Computed values

Formula  Space group  Theory  Electronic permittivity, as AMSET was given it
BaCdSe2  Pnma  perturbation theory (r²SCAN)  6.2